Calculated properties

Q: What does RPBE on rescaled PBEsol geometries give for a free-standing [110] NW (diameter 0.98 nm) of platinum (Pt) (Fm-3m) (14 atoms/cell, 300 K, I ∥ wire axis) (remark: not checked against measurements)?
A: The G_ball is 12.9 G₀, the conductance per unit cross-section in the ballistic limit is 1.27 ×10¹⁵ S/m², the ballistic conductance per unit area relative to bulk is 0.631 and the electrical conductivity normalized to the bulk value for the same constant relaxation time is 0.505.

Q: What does RPBE on rescaled PBEsol geometries give for a free-standing 0.61 nm diameter [110] nanowire of Co (Fm-3m) (7 atoms per repeat, 300 K, current along the wire) (remark: not checked against measurements; a lower magnetic state may have been missed)?
A: The G_ball is 7.67 G₀, the conductance per unit cross-section in the ballistic limit is 1.90 ×10¹⁵ S/m², the ballistic conductance per unit area relative to bulk is 1.19, the electrical conductivity normalized to the bulk value for the same constant relaxation time is 1.12 and the majority-spin fraction of the ballistic conductance is 39 %.